formula, case, functional, remark, ⁷¹Ga quadrupolar coupling constant C_Q [MHz]
reduced-density amorphous InGaZnO4 (ρ = 5.53 g cm⁻³), "Ga atom (bonded to 4 O; 2.80 Å from the defect) at an O vacancy holding one H (charge +1; as H on metal; the missing O was bonded to 1 In, 1 Ga and 1 Zn; nearest metals Ga at 1.7 Å, Zn at 2.0 Å, In at 2.3 Å, Ga at 2.8 Å and Ga at 3.3 Å)", HSE06 on r2SCAN geometries, such values missed their lab check; a learned potential made the glass; includes a lasting rearrangement of the glass, 16.9